DFT results

At the r2SCAN level, an O atom (bonded to 2 In and 2 Ga; 2.86 Å from the defect) at an O vacancy holding two H (charge 0; as two H on metals; the missing O was bonded to 3 In and 1 Zn; nearest metals Zn at 2.1 Å, In at 2.2 Å, In at 2.3 Å, In at 2.5 Å and Zn at 3.1 Å) in amorphous InGaZnO_x (In/Ga/Zn molar ratio 4/2/3) (remark: such values missed their lab check; a learned potential made the glass) shows a ¹⁷O C_Q of 1.78 MHz and a η_Q of 0.69.

According to RPBE, a single Mn adatom at a B step (with a triangular microfacet) of Cu(111) has an energy at the lower step edge relative to the terrace of -0.589 eV.

According to r2SCAN, an O atom (bonded to 2 In and 1 Ga; 3.55 Å from the defect) at an O vacancy holding one H (charge +1; as H on metal; the missing O was bonded to 4 In; nearest metals In at 2.2 Å, In at 2.3 Å, In at 2.5 Å, In at 2.5 Å and Ga at 3.5 Å) in low-density a-InGaZnO₄ (ρ = 5.53 g/cm³) (remark: such values missed their lab check; a learned potential made the glass) has a ¹⁷O C_Q of 5.41 MHz and a η_Q of 0.09.

According to rev-vdW-DF2, the reaction Ti(CH3CH(CH2)CH3)(N(CH3)2)2Cl* → Ti(CH3C(CH2)CH3)(N(CH3)2)2Cl* + H* on Al-terminated γ-TiAl(110) (remark: this method puts whole depositions too far uphill) has a reaction energy E_rxn, non-interacting separate adsorbates of 0.06 eV.

At the rev-vdW-DF2 level, RuO(CH3)F3 adsorbed on Ru(0001) shows a shortest adsorbate-surface Ru-Ru bond length of 2.43 angstrom, a minimum bond length from adsorbed-species carbon to surface ruthenium of 2.32 angstrom, a minimum bond length from adsorbed-species hydrogen to surface ruthenium of 1.84 angstrom, a minimum bond length from adsorbed-species fluorine to surface ruthenium of 2.04 angstrom, a minimum bond length from adsorbed-species oxygen to surface ruthenium of 2.02 angstrom and a Ru–C bond length in the adsorbate of 2.03 angstrom.

At the r2SCAN+rVV10//rev-vdW-DF2 level, AlH₂F* → AlH₂* + F* on Mo(110) (remark: this method puts whole depositions too far uphill) shows a reaction energy E_rxn, non-interacting separate adsorbates of 0.78 eV.

At the collision-limit rate theory on PW6B95-D3(BJ)//ωB97X-D3(BJ) level, the vapor-phase oxidative addition (OA) step Co(CO)₃ + SiH₄ → CoH(SiH₃)(CO)₃ (remark: the same calculation in ωB97M-V missed its lab check on rates; no saddle was found, and the real rate may be far lower; one step's saddle wasn't found in DFT; may be far slower at low pressure; the bond is only partly broken in the product) shows a log10 rate constant (upper bound, cm3 molecule-1 s-1, 100 °C, high-P limit) of -9.4, a log10 rate constant (upper bound, cm3 molecule-1 s-1, 200 °C, high-P limit) of -9.3, a log10 rate constant (upper bound, cm3 molecule-1 s-1, 300 °C, high-P limit) of -9.4 and a log10 rate constant (upper bound, cm3 molecule-1 s-1, 400 °C, high-P limit) of -9.5.

At the r2SCAN+rVV10 level, Ta(NMe2)5 adsorbed on Si(111), with one CH3 on each top Si atom (molecularly adsorbed at 0.87 per nm²) (remark: not checked against measurements) shows an electronic adsorption energy ΔE_ads, exothermic negative of -0.62 eV.

According to HSE06 on r2SCAN geometries, an added La atom in a-SiO₂ (charge state +3, E_F at midgap, averaged over the lowest-energy site of each cell) (remark: not checked against measurements; a learned potential made the glass) has an incorporation energy relative to an isolated La atom of -4.61 eV.

At the r2SCAN+rVV10 level, a free-standing (111) film of 2 cation layers cut from polar orthorhombic (Pca21) ZrO2 (polar axis c, bare) (remark: not checked against measurements) shows a ⟨d_bond⟩ in cation layer 1 from the P+ face of 2.116 angstrom and a ⟨d_bond⟩ in cation layer 2 from the P+ face of 2.115 angstrom.

At the HISS level, V_O in a-In-Zn-O (In:Zn = 1:3) (model 2 (153 atoms/cell), Fermi level at E_C, reservoir ½O₂) (remark: a learned potential made the glass; not checked against measurements) shows a ΔE_f of the most stable configuration among the sites, q = +2 of 2.47 eV and a ΔE_f of the most stable configuration among the sites, q = 0 of 3.07 eV.

At the r2SCAN + spin-orbit coupling level, orthorhombic strontium palladium phosphide Sr₂Pd₃P₃ in No. 71 (relaxed using the r2SCAN functional, a the shortest axis and c the longest) shows a product of bulk resistivity and electron mean free path for current along a, with constant mean free path of 21.3 ×10⁻¹⁶ Ω m², a resistivity–mean free path product for transport along b, constant-λ approximation of 22.8 ×10⁻¹⁶ Ω m², a ρ₀λ product along c (constant mean free path approximation) of 69.4 ×10⁻¹⁶ Ω m² and a ρ·λ (constant-MFP model, with ρ taken as 3/Tr σ) of 28.5 ×10⁻¹⁶ Ω m².